Simulation summary

With GAM, we obtain for SrCa2S3 (space group P-3m1) an E_form of -1.8 eV atom⁻¹.
With r2SCAN, we obtain for rhombohedral Au₄Pt₃Ni (space group R3̄m, #166) an E_form of 0.1 eV atom⁻¹.
With PBEsol, we obtain for orthorhombic Zn₂Cd₂S₃Se (space group Cmm2, #35) a calculated direct gap Eg,dir of 1.131 eV.
With LAK, we obtain for orthorhombic Pb₂HfGeO₈ (space group Imm2, #44) a hole effective mass (harmonic mean over directions) of 1.701 m0.
With rVV10, we obtain for trigonal SnHf₂S₃Te₃ (space group P3m1, #156) a minimum optical phonon frequency ω_min at the Γ point (imaginary modes negative) of 15.22 cm⁻¹.
Calculations on rhombohedral InCuSi₂O₆ (space group R32, #155) with SevenNet-0 (machine-learned potential) yield a minimum optical phonon frequency ω_min at the Γ point (imaginary modes negative) of 27.68 cm⁻¹.
Calculations on tetragonal Ru₂LaAsP (space group I4mm, #107) with HSE06 yield a calculated band gap Eg of 0.0 eV.
Calculations on Ga3AlP3N (space group Pmm2) with HSE06 yield an E_form of -0.5 eV atom⁻¹.
Calculations on tetragonal Au₂Ru₃OsSc₆ (space group I4mm, #107) with r²SCAN+SOC yield an E_form of -0.7 eV atom⁻¹.
With LDA, we obtain for IrAgZn4Si2 (space group P-6m2) (on the lattice of IrRhZn4Si2) a calculated band gap Eg of 0.0 eV.
Calculations on tetragonal AlAgTa (space group I4mm, #107) with r2SCAN yield a ρ of 10.53 g/cm^3, a mean NN distance of 2.827 angstrom, a unit-cell edge length a of 2.828 angstrom, a c of 12.46 angstrom and an average distance from the Ag site to its 12 nearest neighbors of 2.882 angstrom.
Calculations on monoclinic TeCl₃ (space group Cm, #8) (under an applied pressure of 4 GPa) with r²SCAN+D3(BJ) yield a volume of 25 Å³/atom.